With r2SCAN, we obtain for Lu2InSn3O6 (lutetium indium tin oxide) (#12) (-3% (010) biaxial strain, out-of-plane dimension fixed) a minimum optical phonon frequency ω_min at the Γ point (imaginary modes negative) of 34.52 1/cm.
Calculations on Sb3GaP4 (P3m1) (on the lattice of In3GaP4) with r2SCAN yield an avg. NN distance r_NN of 2.475 Å and a mean Sb-site bond distance (CN = 4) of 2.577 Å.
Calculations on Ca2Pd2In (Immm) (on the lattice of Ca2Pd2Ag) with r2SCAN+rVV10 yield a density of states within about 0.2 eV of the Fermi energy of 0.538 states/eV per atom.
Calculations on TiPtS2Te2 (P3m1) with LDA yield a magnetic moment of 0.04 μ_B/atom.
With PBEsol, we obtain for Hg2AlBiO6 (mercury aluminum bismuth oxide) (#146) an E_form of -1.16 eV per atom.
With r2SCAN, we obtain for LaNiRuSn2 intermetallic (#119) an intrinsic resistivity at 300 K of 41.8 μΩ·cm.
With r2SCAN, we obtain for CsKRb2Te2 (cesium potassium rubidium telluride) (#164) an average volume per atom of 43.4 Å^3/atom.
With PBEsol, we obtain for Y3CuZn2 intermetallic (#123) an intrinsic resistivity at 300 K of 69.0 μΩ·cm.
With LDA, we obtain for PtSeTe (C2/m) (+0.75% shear strain between [010] and [001]) a density of states within about 0.2 eV of the Fermi energy of 0.405 states/eV per atom, a total energy per atom referenced to zero strain of 0.191 meV atom⁻¹ and a τ_shear of 0.366 GPa.
Calculations on TaPt5 (C2/m) with rVV10 yield a density of states within about 0.2 eV of the Fermi energy of 0.723 states/eV per atom.
With PBEsol, we obtain for AgAl3As2Se2 (#115) (remark: without LO-TO splitting) a highest optical phonon frequency at Γ of 392 1/cm.
Calculations on V5Pt intermetallic (#65) with PBEsol yield a density of states within about 0.2 eV of the Fermi energy of 0.849 states/eV per atom, a Voigt–Reuss–Hill shear modulus of 79.87 GPa, a VRH Young's modulus of 214.1 GPa, a Poisson's ratio (Voigt–Reuss–Hill average) of 0.341, a v_L (polycrystal) of 5.916 km/s and a polycrystalline shear wave velocity of 2.909 km/s.
Calculations on Ba2AuCu (Fm-3m) with PBEsol yield a minimum optical phonon frequency ω_min at the Γ point (imaginary modes negative) of 52.19 1/cm, an e-ph coupling constant of 0.651 and an average distance an electron travels between collisions at 300 K of 4.111 nm.
Calculations on Li5BrI4 (I4/mmm) with LDA (remark: doubtful: it includes the strain energy of another functional's geometry) yield an E_form of -1.55 eV per atom.
With r2SCAN, we obtain for Mg3CdO4 (Pmmm) (+1.5% uniaxial strain along [100]) a total energy per atom referenced to zero strain of 1.843 meV atom⁻¹ and an axial stress under uniaxial loading (tensile positive) of 3.740 GPa.
Calculations on MgLuScIn intermetallic (#216) with WC yield a density of states within about 0.2 eV of the Fermi energy of 0.777 states/eV per atom and a mean Fermi speed of 3.007 10⁵ m/s.
With PBEsol, we obtain for BaNiF6 (barium nickel fluoride) (#166) (uniaxially strained by +2% along [1-100]) a calculated minimum direct band gap of 1.446 eV.
Calculations on Fr2AgScBr2Cl4 (I4/mmm) with PBEsol yield an average volume per atom of 29.5 Å^3/atom.
Calculations on LaPt4Zn2 (I4/mmm) with PBEsol yield a minimum optical phonon frequency ω_min at the Γ point (imaginary modes negative) of 44.97 1/cm, a phonon-limited basal-plane resistivity at 300 K of 25.91 μΩ·cm, a c-axis resistivity due to electron-phonon scattering at 300 K of 37.06 μΩ·cm, an e-ph coupling constant of 0.598 and an average distance an electron travels between collisions at 300 K of 5.178 nm.
Calculations on KInO2 (P63/mmc) (+1% biaxial strain in the (11-20) plane) with LDA yield an average volume per atom of 14.1 Å^3/atom.
Calculations on ScPdSi (scandium palladium silicide) (#189) with PBEsol yield an E_form of -1.04 eV per atom.
With MACE-MPA-0 (machine-learned potential), we obtain for GaBr2I (#194) (remark: doubtful: it relaxed to a cell whose proportions differ from the given one's by over 8%; without LO-TO splitting) a highest optical phonon frequency at Γ of 215 1/cm.
With RPA@r2SCAN, we obtain for ordered In0.75Al0.25N (#160) an E_form of -0.33 eV per atom.
With PBEsol, we obtain for ordered Sr0.5Ba0.5F2 (#166) a Voigt–Reuss–Hill shear modulus of 28.75 GPa, a VRH Young's modulus of 75.53 GPa, a single-crystal elastic constant C11 of 103.2 GPa, a single-crystal elastic constant C12 of 49.14 GPa and a single-crystal elastic constant C13 of 48.98 GPa.